First-principles data

tetragonal KLiTe (space group No. 129) by hybrid DFT (HSE06) → calculated lowest direct bandgap 3.28 eV, calculated band gap including spin-orbit coupling 3.01 eV
KNa(OH)2 (space group I4/mcm) by hybrid DFT (HSE06) → calculated lowest direct bandgap 5.48 eV
monoclinic H2Na2Ni3O10P2 (space group No. 12) by r2SCAN+U → calculated lowest direct bandgap 4.05 eV
anti-K2NiF4-type OSb2Sr4 by hybrid DFT (HSE06) → calculated lowest direct bandgap 1.69 eV, calculated band gap including spin-orbit coupling 1.35 eV
tetragonal Ba3Hf2O7 (space group No. 139) by hybrid DFT (HSE06) → calculated lowest direct bandgap 5.28 eV, mass density 7.72 g/cm3, energy relative to the most stable decomposition products -1 meV/atom
orthorhombic Cd2MgS3 (space group No. 44) by hybrid DFT (HSE06) → calculated lowest direct bandgap 2.82 eV, calculated band gap including spin-orbit coupling 2.80 eV
hexagonal N7Si4SrY (space group No. 186) by hybrid DFT (HSE06) → calculated lowest direct bandgap 4.35 eV
tetragonal Al2Ba2H11Na (space group No. 139) by hybrid DFT (HSE06) → calculated lowest direct bandgap 3.51 eV